DFT results

| Formula | Space group | Case | Functional | Result |
|---|---|---|---|---|
| Ag$_{3}$Zn | Pm$\bar{3}$m | - | GGA-PBEsol | DOS within ~0.2 eV of E$_{F}$ 0.267 states/eV per atom; Fermi velocity averaged over the Fermi surface 11.74 10⁵ m/s; Drude plasma energy ħω_p averaged over directions 8.352 eV; orientation-averaged ρλ product 8.892 10⁻¹⁶ Ω m² |
| CTi$_{3}$ | Immm | - | LDA | DOS within ~0.2 eV of E$_{F}$ 0.976 states/eV per atom; Fermi velocity averaged over the Fermi surface 2.179 10⁵ m/s |
| IrRh$_{2}$Sb | I4/mmm | at the lattice parameters of Rh$_{2}$CoSb | GGA-PBEsol | DOS within ~0.2 eV of E$_{F}$ 1.290 states/eV per atom; Fermi velocity averaged over the Fermi surface 2.503 10⁵ m/s |
| Pd2AuCu3 | P4/mmm | - | WC | DOS within ~0.2 eV of E$_{F}$ 0.283 states/eV per atom |